compound & system & method & remark & result \\
\hline
Al(CH$_3$)$_2$F* dissociation to Al(CH$_3$)$_2$* + F* on the NiAl(110) surface exposing both Al and Ni & - & r²SCAN+rVV10//rev-vdW-DF2 & this method puts whole depositions too far uphill & reaction energy (each species adsorbed separately) 0.64 eV \\
*CCH$_2$CH$_2$C + *O → *CCH$_2$CHC + *OH on Ru(0001) & - & r²SCAN+rVV10//rev-vdW-DF2 & not checked against measurements & reaction energy (each species adsorbed separately) 0.50 eV \\
reaction MoH2(EtCp)2* → MoH2(cyclo[C(CHCH3)CHCHCHCH])(EtCp)* + H* on Mo(110) & - & optB88-vdW//rev-vdW-DF2 & this method puts whole depositions too far uphill & reaction energy (each species adsorbed separately) -0.67 eV \\
the reaction HCN* → CN* + H* on Ir(111) & - & optB88-vdW//rev-vdW-DF2 & not checked against measurements & reaction energy (each species adsorbed separately) 0.05 eV \\
elementary step SiBrI$_3$* + * → SiBrI$_2$* + I* on tetragonal WSi$_2$(112) with Si termination & - & r²SCAN+rVV10//rev-vdW-DF2 & not checked against measurements; an adsorbate has partly split & reaction energy (each species adsorbed separately) -0.59 eV \\
the reaction COH* → CO* + H* on Co/Si-terminated CoSi2(110) & - & r²SCAN+rVV10//rev-vdW-DF2 & not checked against measurements & reaction energy (each species adsorbed separately) -1.28 eV \\
Cu(111) (clean surface) & reaction [C2H5O]* + RuCp2 → C5H5* + [C2H5O]Ru(C5H5) (RuCp2 = bis(cyclopentadienyl)ruthenium) at a full inhibitor layer of ethanol (bound by EtOH → C2H5O* + ½ H2; 4.7 per nm²), surface cell area 1.48 nm² & optB88-vdW//r²SCAN+rVV10 & not checked against measurements & reaction energy (from the separated reactants to the separated products) 2.15 eV \\
amorphous SiO2 with 4.1 OH per nm² & reaction O-[C4H12NSi]* + HfCl4 → O-HfCl3* + [C4H12NSi]Cl at a full inhibitor layer of bis(dimethylamino)dimethylsilane (bound by SiMe2(NMe2)2 + H* → SiC4H12N* + C2H7N; 2.1 per nm²), 1.45 nm² cell & optB88-vdW//r²SCAN+rVV10 & not checked against measurements; one patch of a glass that a learned potential made; other bonds change too; the slab has a lower form & reaction energy (from the separated reactants to the adsorbed products) -0.79 eV; reaction energy (from the separated reactants to the separated products) 0.10 eV \\
dissociation of adsorbed SiClN(CH$_3$)$_2$ into SiN(CH$_3$)$_2$* and Cl* on Si-terminated NiSi$_2$(111) & - & RPBE//rev-vdW-DF2 & not checked against measurements & reaction energy (each species adsorbed separately) -0.19 eV \\
W(110) (clean surface) & reaction HfCp(OMe)3 → C8H13HfO3* + H* (by C-H scission; HfCp(OMe)3 = (cyclopentadienyl)trimethoxohafnium) at a full inhibitor layer of acetylacetone (enol) (bound by Hacac → C5H7O2* + ½ H2; 2.7 per nm²), less one molecule per cell,, surface cell area 1.48 nm² & r²SCAN+rVV10 & not checked against measurements; other bonds change too & reaction energy (from the separated reactants to the adsorbed products) -3.45 eV \\
Si(100)-(2×1):H with one H on each dimer atom & etch step (*Ge)(*Si)(*SiH)SiH + H(g) → (*Ge)(*SiH)SiH2 + *Si• (H• breaking the Si-Si back bond; Ge in place of one of the site's Si neighbours), 1.18 nm² supercell & rev-vdW-DF2//r²SCAN+rVV10 & not checked against measurements & reaction energy (from the separated reactants to the product) -1.11 eV \\
amorphous Al2O3 with 7.2 OH per nm² & reaction O-H* + SiH2Cl2 → O-SiH2Cl* + HCl, 1.11 nm² cell & optB88-vdW//r²SCAN+rVV10 & not checked against measurements; one patch of a glass that a learned potential made; other bonds change too; the slab has a lower form & reaction energy (from the separated reactants to the adsorbed products) -1.27 eV; reaction energy (from the separated reactants to the separated products) -0.77 eV; desorption energy of the gaseous product 0.50 eV \\
reaction SiN(CH3)2* → N(CH3)2* + Si* on Si-terminated C49-TiSi2(021) (axes a < c < b) & - & optB88-vdW//rev-vdW-DF2 & not checked against measurements & reaction energy (each species adsorbed separately) -0.16 eV \\
CH$_3$N* dissociation to CH$_2$N* + H* on the IrAl(110) surface exposing both Al and Ir & - & optB88-vdW//rev-vdW-DF2 & not checked against measurements & reaction energy (each species adsorbed separately) -0.17 eV \\
H-transfer step H$_2$O(ad) + hfac(ad) → OH(ad) + hfacH(ad) on the (111) facet of Rh & Hhfac: hexafluoroacetylacetone (enol), hfac: hexafluoroacetylacetonate & r²SCAN+rVV10//rev-vdW-DF2 & not checked against measurements; the slab's lower magnetic state isn't used & reaction energy (each species adsorbed separately) -0.04 eV \\
the reaction Mo((CH3)3CN)(N(CH3)2)* → Mo((CH3)3CN)* + N(CH3)2* on Si-terminated hexagonal MoSi2(10-11) & - & RPBE//rev-vdW-DF2 & this method puts whole depositions too far uphill & reaction energy (each species adsorbed separately) -0.81 eV \\
AlN(0001), with NH2 on three in four of the top Al atoms and NH3 on the rest & reaction Mo(C6H6)2 → Mo(C6H6)* + C6H6, 1.00 nm² cell & optB88-vdW//r²SCAN+rVV10 & not checked against measurements; a structure isn't fully relaxed; the polar slab has an unscreened field & reaction energy (from the separated reactants to the separated products) 0.80 eV \\
reaction Ti(CH3CH(CH2)CH3)I3* + H* → TiI3* + CH3CH(CH3)CH3* on Al-terminated γ-TiAl(110) & - & rev-vdW-DF2 & this method puts whole depositions too far uphill & reaction energy (each species adsorbed separately) -0.18 eV \\
hydroxylated monoclinic ZrO$_2$($\bar{1}$11) facet bearing 4.5 bridging OH groups per square nanometer & reaction O-H* + Ru(tmm)(CO)3 → O-Ru(CO)3(tmm·H)* (Ru(tmm)(CO)3 = tricarbonyl(trimethylenemethane)ruthenium) at a full inhibitor layer of 3-hexyne (bound by hexyne + H* → C6H11*; 3.0 per nm²), surface cell area 1.33 nm² & optB88-vdW//r²SCAN+rVV10 & not checked against measurements & reaction energy (from the separated reactants to the adsorbed products) 2.21 eV \\
the reaction CH2NH* → CH2* + NH* on N/Ti-terminated TiN(100) & - & r²SCAN+rVV10//rev-vdW-DF2 & not checked against measurements & reaction energy (each species adsorbed separately) 0.94 eV \\
OH-terminated amorphous HfO$_2$ (6.7 OH nm⁻²) & reaction [C6H6N]* + MoO2Cl2 → Cl* + [C6H6N]MoO2Cl at a full inhibitor layer of aniline (bound by aniline + OH* → C6H6N* + H2O; 4.2 per nm²), surface cell area 1.19 nm² & optB88-vdW//r²SCAN+rVV10 & not checked against measurements; one patch of a glass that a learned potential made & reaction energy (from the separated reactants to the separated products) -0.08 eV \\
the reaction Ru(EtCp)2* → Ru(EtCp)* + (EtCp)* on Al-terminated RuAl(100) & - & r²SCAN+rVV10//rev-vdW-DF2 & this method puts whole depositions too far uphill & reaction energy (each species adsorbed separately) -1.56 eV \\
dissociation of cyclo[CH$_2$CH$_2$CH$_2$CH$_2$CH$_2$CH$_2$CHCH]* into cyclo[CH$_2$CH$_2$CH$_2$CHCH$_2$CH$_2$CHCH]* and H* on the Si-terminated IrSi(011) surface (axes b < a < c) & - & RPBE//rev-vdW-DF2 & not checked against measurements & reaction energy (each species adsorbed separately) 0.22 eV \\
the reaction C2H4* → CH2CH* + H* on N-terminated ε-TaN(10-11) & - & r²SCAN+rVV10//rev-vdW-DF2 & not checked against measurements & reaction energy (each species adsorbed separately) -0.49 eV \\
Cu$_2$O(100) with 5.6 bridging OH/nm² (model of native copper oxide) & reaction [C4H9S]* + MoCl5 → Cl* + [C4H9S]MoCl4 at a full inhibitor layer of butanethiol (bound by BuSH + OH* → C4H9S* + H2O; 5.6 per nm²), surface cell area 1.43 nm² & HSE06-D3(BJ)//r²SCAN+rVV10 & not checked against measurements; a surface atom is drawn up, over an unknown barrier; other bonds change too & reaction energy (from the separated reactants to the separated products) 0.30 eV \\
reaction Ti(CH3CH(CH3)O)4* → Ti(CH3CH(CH3)O)3(CH3C(CH3)O)* + H* on Al-terminated Al3Ti(110) & - & rev-vdW-DF2 & this method puts whole depositions too far uphill & reaction energy (each species adsorbed separately) 0.53 eV \\